Calculated properties

PbIn₂Se₄ in Cccm was studied in r2SCAN+rVV10, where its crystal density equals 6.28 g/cm³, its decomposition energy ΔE_d (compound minus competing phases) equals 15 meV atom⁻¹ and its cohesive energy per atom equals 3.41 eV/atom.
Within r2SCAN+rVV10, Zr2PTe2 in R-3m is found to have a solar absorptance α_s (flat surface) of 57 %, a Q_LSP (−ε′/ε″) at 633 nm of 0.00, a R(633 nm) of 39 %, a light transmittance τ_v of a layer of thickness 10 nm under daylight illumination of 30 %, a difference in %R between polarizations (λ = 633 nm) of 14 points and a principal plasma energy ratio ħω_p,mid/ħω_p,max of 1.
Sc₃SnN in Pm-3m was studied in DFT (r2SCAN), where its bulk resistivity at room temperature equals 33.2 μΩ cm.
Ca₂NbON₂ in P-3m1 was studied in r2SCAN+rVV10, where its magnetic moment equals 0.00 μB per atom.
In2HfS5 in P-3m1 was studied in r2SCAN+rVV10, where its volume equals 23.5 A^3/atom.
Within DFT (r2SCAN), KBa4Zn2Al3Bi in P-6m2 is found to have a phonon-limited resistivity at 300 K along the most conductive direction (r2SCAN) of 25.81 μΩ cm, a ρ_max/ρ_min over crystal directions in r2SCAN of 8.88, a Ziman resistivity ρ_e-ph at T = 77 K (r²SCAN) of 7.04 μΩ cm, a r2SCAN relative temperature coefficient of the electron-phonon resistivity, d(ln ρ)/dT, at 300 K of 0.355 % per K, a r2SCAN Drude scattering time τ at 300 K of 25.8 fs and a ħω_p (r²SCAN) of 2.28 eV.
Within DFT (r2SCAN), YAl₃C₃ in P6₃/mmc is found to have a crystal density of 3.91 g/cm³, a decomposition energy ΔE_d (compound minus competing phases) of -80 meV atom⁻¹ and a cohesive energy per atom of 5.82 eV/atom.
Within r2SCAN+rVV10, Ba₂HgBi₂ in Immm is found to have a volume of 38.6 A^3/atom.
Within r2SCAN+D4, AgBiSeS in Pmn2₁ is found to have a magnetic moment of 0.00 μB per atom.
Within r2SCAN+rVV10, InZrCl₄F in C2/m is found to have a lowest zone-center optical phonon frequency of 11 1/cm and a wavenumber of the highest vibrational mode at the Brillouin zone center with TO–LO splitting of 498 1/cm.
KYHgTe3 in Cmcm (gap: own, wavelength: 2000, thickness: 500) was studied in r2SCAN+rVV10, where its calculated blueshift of the optical absorption onset from the electronic band gap equals 0.26 eV, its calculated Kane parameter E_p for the transition across the lowest direct bandgap equals 1.04 eV, its spread in the absorption edge across light polarizations equals 0.21 eV, its linear absorption coefficient at a wavelength of 2000 nm equals 0.00 per μm, its photovoltaic efficiency limit for an absorber thickness of 500 nm equals 26.8 % and its real refractive index (2000 nm) equals 2.90.
Lu₂Hf₂TaAg₃ in P4/mmm was studied in DFT (r2SCAN), where its magnetic moment equals 0.00 μB per atom.